Ba₂PdCu₃ in Fmmm; r2SCAN meta-GGA; Re εr at 633 nm wavelength: 0.89; ε2 at 633 nm: 12
Hf4MoIr3 in I4/mmm; r2SCAN meta-GGA; Re εr at 633 nm wavelength: 8.0; ε2 at 633 nm: 22
Ba2CuAu3Ge4 in P-4m2; r2SCAN meta-GGA; Re εr at 633 nm wavelength: -4.1; ε2 at 633 nm: 13
Sc₂NiAl in P4/mmm; r2SCAN meta-GGA; Re εr at 633 nm wavelength: 3.0; ε2 at 633 nm: 17
D023 ZrAl3 in I4/mmm; r2SCAN meta-GGA; Re εr at 633 nm wavelength: 5.8; ε2 at 633 nm: 33
SbAs₃ in R-3m; r2SCAN+rVV10; Re εr at 633 nm wavelength: 5.4; ε2 at 633 nm: 24
ZrAgZn in P6₃/mmc; r2SCAN meta-GGA; Re εr at 633 nm wavelength: -13; ε2 at 633 nm: 32
TaSiAs in P4/nmm; r2SCAN meta-GGA; Re εr at 633 nm wavelength: 17; ε2 at 633 nm: 17
ScZr in Pmmn; r2SCAN meta-GGA; Re εr at 633 nm wavelength: 0.61; ε2 at 633 nm: 24
ScPd in Pnma; r2SCAN meta-GGA; Re εr at 633 nm wavelength: -4.4; ε2 at 633 nm: 16
Ag₃Zn in I4/mmm; r2SCAN meta-GGA; Re εr at 633 nm wavelength: -18; ε2 at 633 nm: 2.0
Pd₃Au₂Sn₂ in C2/m; r2SCAN meta-GGA; Re εr at 633 nm wavelength: -7.1; ε2 at 633 nm: 15
LaScPd₆ in P4/mmm; r2SCAN meta-GGA; Re εr at 633 nm wavelength: 20; ε2 at 633 nm: 20
Li₂IrPdN in P4/mmm; r2SCAN meta-GGA; Re εr at 633 nm wavelength: 1.4; ε2 at 633 nm: 22
ScRh₃Si₇ in R-3c; r2SCAN meta-GGA; Re εr at 633 nm wavelength: 17; ε2 at 633 nm: 20
La5Sn3P in P63/mcm; r2SCAN meta-GGA; Re εr at 633 nm wavelength: 8.9; ε2 at 633 nm: 16